With r²SCAN, we obtain for Cs3PdO2 (space group P42/mnm) (gap: HSE06, wavelength: 589, thickness: 500) a theoretical Kane energy of the transition across the least direct gap of 0.00 eV.
With r²SCAN, we obtain for fergusonite yttrium orthoniobate (space group C2/c) (gap: HSE06, wavelength: 589, thickness: 500) a theoretical Kane energy of the transition across the least direct gap of 0.63 eV.